According to r²SCAN on HSE06 geometries, interstitial Os in diamond cubic Si (space group Fd-3m) (charge +1, spin 1/2, about D2d symmetry, nucleus: Si with 4 Si at 2.36 to 2.38 Å and 1 Os at 2.75 Å, 2.75 Å from the atom with the most spin, mean of 2 alike) (remark: sensitive to the k-mesh) has a Voronoi atomic spin population ρ of 0.016 electrons.
At the HSE06 level, an Al atom occupying a Si lattice site in low quartz (O<sub>2</sub>Si) shows a d<sub>NN</sub>(Al–O) at q = +1 of 1.67 Å, a displacement of Al from the lattice site in charge state +1 of 0.07 Å, a d<sub>NN</sub>(Al–O) at q = 0 of 1.69 Å, a displacement of Al from the lattice site in charge state 0 of 0.21 Å, a d<sub>NN</sub>(Al–O) at q = -1 of 1.73 Å and a displacement of Al from the lattice site in charge state -1 of 0.08 Å.
According to r²SCAN+rVV10, H<sub>2</sub>O on an initially clean (110) surface of IrO<sub>2</sub> (coverage 0.83 per nm², intact) (remark: the thin slab distorts) has a d<sub>min</sub>(O_ads-Ir_surf) of 2.09 Å, a shortest O-H···O hydrogen bond length, from the adsorbate's H to the acceptor of 1.54 Å and a maximum change in O–H bond length upon adsorption of 0.084 Å.
At the B2GP-PLYP-D3(BJ)//ωB97X-D3(BJ) level, gaseous Co(iPr-amd) (name: (N,N'-diisopropylacetamidinato)cobalt) (remark: not checked against measurements; spin-contaminated; an electronic state is unsure; a ground state's spin is unsure) shows an adiabatic electron affinity E<sub>ea</sub> of 0.64 eV.
At the r2SCAN level, an O monovacancy in polar orthorhombic HfO<sub>2</sub> (space group Pca2<sub>1</sub>, no. 29) (in its lowest form at each charge) (remark: not checked against measurements) shows a lowest eigenvalue of the elastic dipole tensor in charge state 0 (positive for lattice expansion) of -4.9 eV, an intermediate eigenvalue of the elastic dipole tensor in charge state 0 (positive for lattice expansion) of -2.8 eV and an elastic dipole tensor, max. principal value (q = 0, > 0 for expansion) of -0.8 eV.
According to r²SCAN-D4//ωB97X-D3(BJ), the product-side complex on the gas-phase ligand-exchange pathway from IrCl₃ + AlH₃ to IrHCl₂ + AlH₂Cl (triplet state) (remark: not checked against measurements; strong spin-orbit coupling is left out) has an enthalpy change from the free reactants at 298 K of -354.6 kJ mol⁻¹.
At the r²SCAN+rVV10 on rev-vdW-DF2 geometries level, an ordered monolayer of the alkyne C6H10 (R-C≡CH → RCC* + ½ H2, R = butyl) on pristine (0001) facet of Ru (5.29 molecules per nm², 1 per cell) (remark: not checked against measurements) shows a monolayer formation energy per molecule from the uncoated substrate and the vapor (negative values favorable) of -2.91 eV and a WF of the uncoated surface of 5.16 eV.
At the PBEsol on rescaled r²SCAN geometries level, the bound B–vacancy pair, with the vacancy on the Cu site, in tetragonal Al<sub>2</sub>Cu (space group I4/mcm, no. 140) (B next to 2 Cu and 8 Al) (remark: not checked against measurements) shows a ZPE-uncorrected E<sub>bind</sub>(B_i–vacancy) with attraction taken as positive of 0.71 eV and an E<sub>b</sub>(B–vacancy) for interstitial B (positive = bound, incl. r²SCAN ZPE) of 0.76 eV.
According to r2SCAN, thallium-doped germanium (Fd-3m) with a substitutional dopant concentration of 3.4×10²⁰ cm⁻³ (0.781 at.%) (periodic array of neutral dopants, at the undoped r2SCAN lattice, no spin-orbit coupling, conduction band edge taken at L) (remark: not checked against measurements) has a ΔE of the lowest split CBM level (doped minus undoped) of 0.015 eV, an unfolding weight of the lowest-energy CBM sublevel of 74 %, a change in energy on doping of the second-lowest level arising from the conduction band edge splitting of 0.070 eV and a spectral weight of the second-lowest sublevel of the split CBM of 20 %.
According to r²SCAN+rVV10, B-doped zinc-blende Al<sub>0.67</sub>Sc<sub>0.33</sub>N (16.7% of cations replaced) (stress-free, one quasi-random Al24Sc16B8N48 cell) (remark: not checked against measurements) has an energy above the wurtzite phase of 122.7 meV per formula unit.
According to RPBE on rescaled PBEsol geometries, cleavage fracture on a (0001) plane decorated with Ge_Co substitutional defects in hexagonal Co (space group P6<sub>3</sub>/mmc, no. 194) (4.78 Ge per nm² or 1 per 4 primitive cells of the plane, neutral cell, cut between atomic planes 1.98 Å apart) (remark: the same calculation in PBEsol missed its lab check) has a segregation energy per Ge atom from the bulk to the relaxed fracture surface (negative for an embrittler) of -1.07 eV and a relative change in relaxed work of separation with respect to the pure crystal of -20.6 %.
At the B3LYP-D4/C-PCM level, the second transition state in the aqueous cleavage of the Mo-O bond of MoO2(OH)-OMoO2OH (a cluster model of MoO3) by two HF (3 further explicit waters, etchant at 1 mol/L, its parts already together, a path on which the metal first binds the new group; at this point: Mo-F forms and H transfer) shows a Mo–O distance to the leaving group of 1.928 Å, a magnitude of the imaginary frequency ν‡ of 56 cm^-1, a bond-forming Mo–F distance of 3.262 Å and an angle between the forming bond and the leaving-group bond of 85 deg.
According to PBE0-D3(BJ)//ωB97X-D3(BJ), the gas-phase dissociative ionization e⁻ + Si2H3 → SiH2 + SiH⁺ + 2 e⁻ (parent molecule: disilenyl radical) (remark: not checked against measurements) has a thermodynamic energy threshold E<sub>thr</sub> at 0 K of 10.76 eV.
According to HSE06, defect complex of an oxygen vacancy and an added selenium atom near the a-Al<sub>2</sub>O<sub>3</sub>/a-InGaZnO<sub>4</sub> heterointerface (0.6 Å into the amorphous Al2O3 from interface 1) (remark: one site in one model; a metastable level; the passivant doesn't stay bonded at the defect; includes a wider rearrangement of the stack; its depth differs with its charge; this method missed its lab check) has an ε(+4/+3) − E<sub>VBM</sub>, a-InGaZnO<sub>4</sub> of 2.18 eV.
At the r²SCAN+rVV10 level, polar orthorhombic (Pca21) Hf0.5Zr0.5O2 with Al on 6.25% of the cation sites and compensating vacancies on 1.56% of the O sites (clamped to the polar phase's (001) plane at -2% biaxial strain, in its own lowest orientation, one quasi-random Hf15Zr15Al2O63 cell) shows an Al effective coordination number of 5.0, an average bond length of Al of 1.905 Å, a Hf effective coordination number of 6.6, an average bond length of Hf of 2.125 Å, a Zr effective coordination number of 6.5 and an average bond length of Zr of 2.134 Å.
According to r²SCAN+rVV10, a wurtzite Al<sub>0.67</sub>Sc<sub>0.33</sub>N(0001) thin-film capacitor with its top and bottom Al(111) electrodes shorted together (16 cation planes thick, ordered alloy with zigzag chains of the rarer cation, fcc Al strained to fit the film, abrupt single-domain model, planes counted from the interface that the polarization points away from) (remark: not checked against measurements; an electrode reconstructed) has a local cation–anion polar displacement normal to the interface at cation plane 1 of 0.49 Å, a local cation–anion polar displacement normal to the interface at cation plane 2 of 0.51 Å, a local cation–anion polar displacement normal to the interface at cation plane 3 of 0.51 Å, a local cation–anion polar displacement normal to the interface at cation plane 4 of 0.51 Å, a local cation–anion polar displacement normal to the interface at cation plane 5 of 0.51 Å and a local cation–anion polar displacement normal to the interface at cation plane 6 of 0.51 Å.
According to harmonic transition-state theory on optB88-vdW//rev-vdW-DF2, the reaction CH2CH* → CH2C* + H* on Si/Ti-terminated C54-TiSi2(131) (axes a < b < c) (remark: the same calculation in rev-vdW-DF2 missed its lab check on barriers) has a log10 of the rate constant of the forward reaction in s⁻¹ at 200 °C of 6.0, a log10 of the rate constant of the forward reaction in s⁻¹ at 300 °C of 7.3, a log10 of the rate constant of the forward reaction in s⁻¹ at 400 °C of 8.2 and a log10 of the reverse rate coefficient in s⁻¹ per surface site at 300 °C, for unit coverages of the reacting species of 8.5.
At the r2SCAN level, wurtzite GaN with Sc on 33.3% of the cation sites ((0001) film at +1% biaxial strain, one quasi-random Ga32Sc16N48 cell, uniform polarization reversal through the layered hexagonal structure) shows a P<sub>sp</sub> (half the switching charge along c) of 111.5 μC/cm².
According to HSE06-D3(BJ)//r²SCAN+rVV10, the reaction Cl* + H* → HCl(g) (recombinative desorption) at the two atoms of one dimer (Si-Cl and Si-H) on hydrogen-covered Si(001)-(2×1) surface, apart from the reaction site, with one arsenic atom directly underneath that site (2.36 nm² cell) (remark: not checked against measurements; its electronic state is in doubt) has a reaction energy to the separated products of 2.06 eV, a ΔE<sub>rxn</sub> (adsorbed products, before desorption) of 1.86 eV and a desorption energy E<sub>des</sub> (gaseous product) of 0.20 eV.
At the LAK on r²SCAN geometries level, an O atom (bonded to 1 Ga and 3 Zn; 3.46 Å from the defect) at an O vacancy holding one H (charge +1; as H on metal; the missing O was bonded to 2 In and 1 Zn; nearest metals Zn at 2.1 Å, In at 2.1 Å, In at 2.1 Å, Ga at 3.0 Å and Zn at 3.5 Å) in amorphous InGaZnO<sub>4</sub> cooled from the melt at 3 K/ps (remark: such values missed their lab check; a learned potential made the glass) shows a ¹⁷O quadrupole coupling C_Q (eQV_zz/h) of 3.54 MHz.
At the HSE06 + Boltzmann transport with a constant relaxation time level, orthorhombic Al<sub>2</sub>Ca<sub>3</sub>Ge<sub>2</sub> (space group Immm, no. 71) (r2SCAN structure, axes a < b < c) (remark: the same calculation in r2SCAN missed its lab check on Hall coefficients for a constant mean free path; a component's sign depends on the scattering that is assumed; so anisotropic that a polycrystal's value can lie far from the mean) shows an ordinary Hall coefficient R<sub>0</sub> at 295 K in a weak field parallel to a (negative for electron-like carriers) of 2.10 ×10⁻¹⁰ m³/C, an ordinary low-field Hall coefficient R<sub>H</sub> for B ∥ b at 295 K (negative for electrons) of -0.865 ×10⁻¹⁰ m³/C, a weak-field ordinary Hall constant at 295 K for a c-axis field (positive if hole-like) of 4.38 ×10⁻¹⁰ m³/C and a direction-averaged ordinary low-field Hall coefficient R<sub>H</sub> at 295 K (negative for electrons) of 1.87 ×10⁻¹⁰ m³/C.
At the LAK on r²SCAN geometries level, a Zn atom (neighbours O at 2.02, 2.06, 2.09, 2.17 and 2.19 Å; H at 1.92 Å; nearest metal Ga at 2.84 Å; 1.92 Å from the defect) at interstitial H (charge 0; as H on metal; nearest metals Zn at 1.9 Å, In at 2.0 Å, Ga at 2.6 Å, In at 2.9 Å and Zn at 3.0 Å) in amorphous phase of In-Ga-Zn-O with 3:1:2 cation stoichiometry (remark: a learned potential made the glass; the structure isn't a minimum in HSE06; the isotropic part lacks core polarization; this form is never the stable one in HSE06) shows an a<sub>iso</sub>(⁶⁷Zn) of -32.6 MHz, a ⁶⁷Zn hyperfine tensor eigenvalue closest to zero of -21.4 MHz, a ⁶⁷Zn HFC tensor principal value of intermediate magnitude of -32.8 MHz and a ⁶⁷Zn HFC tensor principal value of greatest magnitude of -43.6 MHz.
At the LAK on r²SCAN geometries level, an O atom (bonded to 1 In, 1 Ga and 1 Zn; 2.93 Å from the defect) at an O vacancy holding one H (charge -1; as H on metal; the missing O was bonded to 2 In and 1 Ga; nearest metals In at 1.4 Å, In at 1.8 Å, Ga at 2.3 Å, Zn at 3.4 Å and Zn at 3.4 Å) in amorphous phase of In-Ga-Zn-O with 1:3:2 cation stoichiometry (remark: such values missed their lab check; a learned potential made the glass; metals trap two of the electrons, and in HSE06 such forms are almost never as stable as charge +1) shows a ¹⁷O quadrupole coupling C_Q (eQV_zz/h) of 6.04 MHz.
At the r²SCAN-D4//PBE0-D3(BJ) level, the gas-phase reaction MgCl(SMe) → MgCl + SMe (remark: not checked against measurements) shows a bond dissociation energy at 298 K (as an enthalpy) of 291.9 kJ mol⁻¹.